Calculated properties

CCSD(T)//ωB97X-D3(BJ) run on the gas-phase dissociative electron attachment e⁻ + Te(NH2)(NHtBu) → Te(NH2) + NHtBu⁻ (remark: not checked against measurements) finished: thermodynamic threshold (T = 0 K) = 1.39 eV
B2GP-PLYP-D3(BJ)//ωB97X-D3(BJ) run on gas-phase dissociative ionization e⁻ + AsH(NEt2)2 → AsH(NEt2)⁺ + NEt2 + 2 e⁻ (remark: not checked against measurements) finished: thermodynamic threshold (T = 0 K) = 8.71 eV
B2GP-PLYP-D3(BJ)//ωB97X-D3(BJ) run on the gas-phase ion-pair formation e⁻ + Nb(iPr)Cl4 → Nb(iPr)Cl3⁺ + Cl⁻ + e⁻ (remark: not checked against measurements) finished: thermodynamic threshold (T = 0 K) = 6.74 eV
r2SCAN-D4//ωB97X-D3(BJ) run on gas-phase dissociative electron attachment e⁻ + Rh(iPr-amd)(C2H4) → Rh(C2H4)⁻ + iPr-amd, iPr-amd: N,N'-diisopropylacetamidinato (remark: not checked against measurements) finished: thermodynamic threshold (T = 0 K) = 2.58 eV